* amorphous InGaZnO4, O atom (bonded to 2 In, 1 Ga and 1 Zn; 3.44 Å from the defect) at an O vacancy holding one H (charge +1; as H on metal; the missing O was bonded to 2 Ga and 1 Zn; nearest metals Ga at 1.9 Å, Zn at 2.4 Å, Ga at 2.9 Å, Ga at 3.0 Å and In at 3.5 Å): DFT (r2SCAN) (remark: not checked against measurements; a learned potential made the glass; without the cell's charged background, about 0.2 eV higher per unit of positive charge; with the core hole its sign may differ) initial-state O 1s core-level binding energy shift relative to the O average in the defect-free film 0.12 eV, initial-state O 1s core-level shift (CLS) from the same atom's binding energy in the pristine structure -0.12 eV